* perovskite yttrium orthochromite: r2SCAN+rVV10 formation energy -3.28 eV per atom